Simulation summary

Task: estimate the PBE result for ordered Hf₀.₅Ti₀.₅O₂(0 0 1) surface [P2/c, #13] (5.1 Å slab).
Answer: ionization potential 6.7 eV

Task: estimate the PBEsol result for rock-salt SnTe(0 0 1) surface [Fm3̄m, #225] (9.4 Å slab).
Answer: electron affinity 3.9 eV
Experimentally, SnTe (cubic, Fm-3m) has an electron affinity of 4.5 eV (298 K).

Q: What does PBE give for ordered Cd₀.₅Hg₀.₅S [P3m1, #156]?
A: The energy of formation is -0.4 eV per atom.

Task: estimate the MACE-MPA-0 (machine-learned potential) result for a neutral Ti monovacancy (VTi) in TiNbRu₄Al₂ [R3̄m, #166] (pure-element reservoirs, 32-atom supercell).
Answer: defect formation energy 4.9 eV

Task: estimate the LDA result for NbWO₄(1 0 0) surface [Cmmm, #65] (10.5 Å slab).
Answer: density of states within about 0.2 eV of the Fermi level 0.461 states/eV per atom

Q: What does LDA give for a sheet of WSe₂?
A: The lattice constant a is 3.254 Å, the mean distance to the nearest neighbour is 2.514 Å, the height between the outermost atoms is 3.341 Å and the mean distance from Se to its 3 nearest neighbours is 2.514 Å.

Task: estimate the MACE-MPA-0+D3(BJ) (machine-learned potential) result for a sheet of Li₂TeO₃ [C2/c, #15] (number of layers: 1).
Answer: cleavage energy 0.4 J/m²

Task: estimate the PBEsol result for ordered Sn₀.₅Si₀.₂₅Ge₀.₂₅S₂ [C2, #5].
Answer: energy of formation -0.4 eV per atom

Task: estimate the revPBE+D3 result for Zn substituting for Ga (ZnGa) (site 1 of 4) in ordered Ga₀.₅Al₀.₅As₀.₃₇₅Sb₀.₆₂₅ [P1, #1] (sublattice concentration 1/8) (remark: doubtful: it includes the strain energy of another functional's geometry).
Answer: substitution energy 0.6 eV

Task: estimate the PET-OMAD-S+D3(BJ) (machine-learned potential) result for NaZnAs [P4/nmm, #129].
Answer: energy of formation -0.4 eV per atom

Q: What does PBE give for Fe₂Ni₃(0 0 1) surface [Immm, #71] (19.0 Å slab)?
A: The work function is 4.4 eV.

Q: What does HSE06 give for ordered In₀.₅Al₀.₅As₀.₅Sb₀.₅(112̄0) surface [R3m, #160] (4.4 Å slab)?
A: The ionization potential is 5.6 eV.